{"formula": "alpha-quartz O2Si", "xc": "DFT (LDA)", "calculated energy gap [eV]": 5.46, "lab value": "band gap = 9.0 eV (quartz, approximate)"}
{"formula": "PbSn4S5", "sg": "I4/mmm", "case": "-0.75% biaxial strain in the (001) plane", "xc": "DFT-PBEsol", "a [Å]": 4.055, "length of lattice vector c [Å]": 28.93, "mass density [g cm⁻³]": 5.881, "average nearest-neighbor distance [Å]": 2.841, "minimum first-shell distance around S [Å]": 2.828, "maximum first-shell bond length around sulfur [Å]": 2.963, "lab value": "unstrained PbSn4S5 (montesite): density = 5.66 g/cm³ (natural, massive; species status uncertain)"}
{"formula": "orthorhombic AlInN3Y", "sg": "Imm2", "xc": "DFT-PBEsol", "volume [Å³/atom]": 11.8}
{"formula": "L12 FeNi3", "sg": "Pm-3m", "xc": "DFT-PBE", "net spin moment [μB/atom]": 1.18, "lab value": "saturation moment per atom = 1.2 μB (Cu3Au type, ordered, approximate)"}
{"formula": "Ag3In", "sg": "P-3m1", "case": "-1.2% biaxial strain in the (0001) plane", "xc": "DFT-PBEsol", "lowest zone-center optical phonon frequency (negative if imaginary) [cm-1]": 48.87}
{"formula": "rhombohedral I2LaP2Ta", "sg": "R-3m", "xc": "rev-vdW-DF2", "volume [Å³/atom]": 26.1}
{"formula": "orthorhombic AlGaIn2Sb4", "sg": "Pmm2", "xc": "DFT-PBEsol", "formation enthalpy [eV atom⁻¹]": -0.09}
{"formula": "orthorhombic Ba2FeNbO6", "sg": "Amm2", "case": "FM spin arrangement", "xc": "DFT-PBE", "formation enthalpy [eV atom⁻¹]": -2.50}
{"formula": "cubic Fe2GeMn", "sg": "Fm-3m", "xc": "DFT-PBE", "remark": "not the ground state", "mass density [g cm⁻³]": 8.628, "average nearest-neighbor distance [Å]": 2.464, "a [Å]": 5.690, "⟨d⟩ from the Fe site to its 8 NNs [Å]": 2.464}
{"formula": "NiAl2", "sg": "P-3m1", "xc": "MACE-MPA-0 (machine-learned potential)", "volume [Å³/atom]": 13.8}
{"formula": "orthorhombic ordered Sc0.75In0.25N", "sg": "Cmmm", "case": "uniaxial [001] strain of +2%, laterally clamped", "xc": "DFT (LDA)", "calculated min. direct gap [eV]": 0.654}
{"formula": "Rb4Pd3Ni3S8", "sg": "C2", "case": "+2% biaxial strain in the (001) plane", "xc": "r²SCAN+rVV10", "volume [Å³/atom]": 23.5}
{"formula": "tetragonal AlP2Sb", "sg": "P-4m2", "case": "lattice fixed to that of GaAlP2", "xc": "r²SCAN+D3(BJ)", "average DOS within approximately ±0.2 eV of the Fermi level [states/eV per atom]": 0.466, "average Fermi velocity [10⁵ m/s]": 5.992}
{"formula": "YCd3", "sg": "Fm-3m", "case": "at 3 GPa", "xc": "DFT-r2SCAN", "average DOS within approximately ±0.2 eV of the Fermi level [states/eV per atom]": 0.290, "average Fermi velocity [10⁵ m/s]": 9.192}
{"formula": "monoclinic NbS8Sn2W", "sg": "Cm", "case": "+3% axial strain in the [100] direction", "xc": "PBE+D3(BJ)", "maximum first-shell bond length around tungsten [Å]": 2.438, "strain averaged over the two transverse directions [%]": -0.570}
{"formula": "orthorhombic GaLiS2", "sg": "Pmmm", "xc": "DFT-PBEsol", "mass density [g cm⁻³]": 2.716, "average nearest-neighbor distance [Å]": 2.393, "a [Å]": 3.386, "unit-cell parameter b [Å]": 3.837, "length of lattice vector c [Å]": 6.625, "⟨d⟩ from the Ga site to its 4 NNs [Å]": 2.335, "lab value": "GaLiS2 (Pna21): density = 2.94 g/cm³ (calculated X-ray density)"}
{"formula": "trigonal ordered Hg0.5Zn0.5S", "sg": "P3m1", "xc": "MACE-MPA-0+D3(BJ) (machine-learned potential)", "volume [Å³/atom]": 22.5}
{"formula": "orthorhombic ordered Sn0.1Ge0.9", "sg": "Imm2", "case": "-3% equibiaxial strain in (100)", "xc": "DFT-r2SCAN", "maximum first-shell bond length around tin [Å]": 2.579, "ε_⊥ (normal to the (100) plane) [%]": 1.564}
{"formula": "trigonal Cu3NbTi2", "sg": "P3m1", "case": "pressurized to 15 GPa", "xc": "DFT-r2SCAN", "average DOS within approximately ±0.2 eV of the Fermi level [states/eV per atom]": 0.952}
{"formula": "Sn2GeSi7", "sg": "R3m", "case": "+3% biaxial strain in the (0001) plane", "xc": "DFT-PBEsol", "average DOS within approximately ±0.2 eV of the Fermi level [states/eV per atom]": 0.068, "total energy per atom referenced to zero strain [meV per atom]": 19.28, "half-trace of the in-plane stress tensor (compression negative) [GPa]": 4.422}
{"formula": "LuNbO4", "sg": "I41/amd", "xc": "DFT-PBEsol", "m_e* [m0]": 1.00}
{"formula": "monoclinic Cd3S2Se", "sg": "C2", "case": "lattice fixed to that of Hg3S2Se", "xc": "PBE+D3(BJ)", "remark": "doubtful", "calculated energy gap [eV]": 0.17}
{"formula": "tetragonal I2NaTl", "sg": "P4/mmm", "case": "lattice fixed to that of TlInI2", "xc": "DFT (LDA)", "lowest zone-center optical phonon frequency (negative if imaginary) [cm-1]": 20.93}
{"formula": "BrCu", "case": "isolated sheet", "xc": "DFT-HSE06", "calculated min. direct gap [eV]": 3.206}